Simulation summary

| compound | space group | functional | result |
|---|---|---|---|
| LaRh2SbP | P4/nmm | DFT-r2SCAN | mean Bader atomic volume of lanthanum 21.0 Å^3; mean Bader atomic volume of rhodium 18.8 Å^3; mean Bader atomic volume of antimony 22.4 Å^3; mean Bader atomic volume of phosphorus 16.1 Å^3 |
| KTl₃(CO₃)₄ | R32, rhombohedral | DFT-r2SCAN | mean Bader atomic volume of potassium 18.7 Å^3; mean Bader atomic volume of thallium 20.4 Å^3; mean Bader atomic volume of carbon 3.6 Å^3; mean Bader atomic volume of oxygen 15.3 Å^3 |
| Fe3BO6 | Pnma | r2SCAN+U | mean Bader atomic volume of iron 7.7 Å^3; mean Bader atomic volume of boron 1.2 Å^3; mean Bader atomic volume of oxygen 12.0 Å^3 |
| La₆GeAs₃Cl₂ | C2/m, monoclinic | r2SCAN+rVV10 | mean Bader atomic volume of lanthanum 24.1 Å^3; mean Bader atomic volume of germanium 37.3 Å^3; mean Bader atomic volume of arsenic 34.6 Å^3; mean Bader atomic volume of chlorine 28.0 Å^3 |
| SrY₃In₄ | P4/mmm, tetragonal | DFT-r2SCAN | mean Bader atomic volume of strontium 19.6 Å^3; mean Bader atomic volume of yttrium 19.2 Å^3; mean Bader atomic volume of indium 36.5 Å^3 |
| SrCo₂Ga₂ | Fddd, orthorhombic | DFT-r2SCAN | mean Bader atomic volume of strontium 18.8 Å^3; mean Bader atomic volume of cobalt 17.5 Å^3; mean Bader atomic volume of gallium 19.9 Å^3 |
| YZrZn₁₀ | Pmmm, orthorhombic | DFT-r2SCAN | mean Bader atomic volume of yttrium 16.5 Å^3; mean Bader atomic volume of zirconium 17.1 Å^3; mean Bader atomic volume of zinc 15.8 Å^3 |
| Pt₈In₂Sb | P4/mmm, tetragonal | DFT-r2SCAN | mean Bader atomic volume of platinum 18.2 Å^3; mean Bader atomic volume of indium 12.8 Å^3; mean Bader atomic volume of antimony 16.4 Å^3 |
| KZn₂Ge₂ | I4/mmm, tetragonal | DFT-r2SCAN | mean Bader atomic volume of potassium 18.0 Å^3; mean Bader atomic volume of zinc 17.1 Å^3; mean Bader atomic volume of germanium 24.9 Å^3 |
| Mg₅InGa₂ | Imm2, orthorhombic | DFT-r2SCAN | mean Bader atomic volume of magnesium 8.9 Å^3; mean Bader atomic volume of indium 47.9 Å^3; mean Bader atomic volume of gallium 35.9 Å^3 |
| C₁₅H₉N₃O₂ | P-1, triclinic | r2SCAN+rVV10 | mean Bader atomic volume of carbon 9.2 Å^3; mean Bader atomic volume of hydrogen 6.0 Å^3; mean Bader atomic volume of oxygen 17.2 Å^3; mean Bader atomic volume of nitrogen 13.3 Å^3 |
| Ni₁₂Cu₂Si₇ | P-6, hexagonal | DFT-r2SCAN | mean Bader atomic volume of nickel 10.9 Å^3; mean Bader atomic volume of copper 11.2 Å^3; mean Bader atomic volume of silicon 10.9 Å^3 |